Calculated properties

With LDA, we obtain for a La-for-Y substitution in Y3Sc2Sb3 in #193 (5.56% La doping) a density of electronic states g(E) within roughly 0.4 eV on either side of the Fermi level of 0.862 states/eV per atom.
Calculations on a Sn-for-In substitution (site 1 of 5) in In5GaAs4Sb2 in #25 (1 in every 10 substituted) with LDA (remark: doubtful: it includes the strain energy of another functional's geometry) yield a substitution energy E_sub of 0.7 eV.
With PBEsol, we obtain for MgZnSe2 in Pna21 a CBM effective mass of 0.15 m_0.
With HISS, we obtain for U2Ir2Sn in #127 a density of electronic states g(E) within roughly 0.4 eV on either side of the Fermi level of 0.437 states/eV per atom, a spin polarization P close to the Fermi level of 11.18 % and a largest local magnetic moment (spin contribution) of 1.934 μ_B.
Calculations on Na2BeGeCl6 in R3 with PBEsol yield a C44 of 6.21 GPa, a highest Γ-point phonon frequency of the simulation cell of 707.9 1/cm, a VRH Poisson's ratio of 0.321, a longitudinal wave speed cL in a polycrystal of 3.251 km/s, a shear sound speed (polycrystalline) of 1.669 km/s and a θD from elastic constants of 191.1 K.
With PBEsol, we obtain for the Cu8GaAl2 (100) surface in #2 (7.1 Å thick layer) an E_vac − EF of 4.4 eV.
Calculations on Cu substituting for Zn (site 3 of 6) in ZnSe in Cm (1 in 18) with r2SCAN+D3(BJ) (remark: doubtful) yield a M_tot per cell of 0.333 μ_B and a largest local magnetic moment (spin contribution) of 0.119 μ_B.
Calculations on ScAsS3 in Pnma with HSE06+D3(BJ) yield a computed width of the largest electronic gap close to EF of 1.591 eV and a computed E_gap (HOMO-LUMO) of 1.591 eV.
With LDA, we obtain for a Tl-for-In substitution in Mg7In2Ga2 in #12 (1 in every 6 substituted) a density of electronic states g(E) within roughly 0.4 eV on either side of the Fermi level of 0.351 states/eV per atom.
With PET-OMat-S (machine-learned potential), we obtain for Sr2Cu2BiSb in #12 a shear sound speed (polycrystalline) of 2.126 km/s and a θD from elastic constants of 232.9 K.
Calculations on Sn substituting for As (site 1 of 2) in In5N2As3 in Imm2 (1 in 9) with r2SCAN+SOC yield a density of electronic states g(E) within roughly 0.4 eV on either side of the Fermi level of 0.095 states/eV per atom.
Calculations on a Cd-for-Mg substitution in Ba3Mg2Al7 in #12 (1 in every 6 substituted) with HSE06 yield a substitution energy E_sub of -0.1 eV.
Calculations on CaRuPtSi2 in I-4m2 with PBEsol yield a density of electronic states g(E) within roughly 0.4 eV on either side of the Fermi level of 0.350 states/eV per atom.
With PBEsol, we obtain for the SrLaCo (001) surface in #63 (3.9 Å thick layer) a density of electronic states g(E) within roughly 0.2 eV on either side of the Fermi level of 1.002 states/eV per atom.
Calculations on a freestanding sheet of Mg2MnI6 with optPBE-vdW yield a CBM depth below vacuum of 4.3 eV.
Calculations on Ge substituting for Si in PuRu2Si2 in I4/mmm (1 in 10) with PBEsol yield a density of electronic states g(E) within roughly 0.4 eV on either side of the Fermi level of 1.755 states/eV per atom, a spin polarization P close to the Fermi level of 69.38 %, a M_tot per cell of 25.44 μ_B and a largest local magnetic moment (spin contribution) of 4.843 μ_B.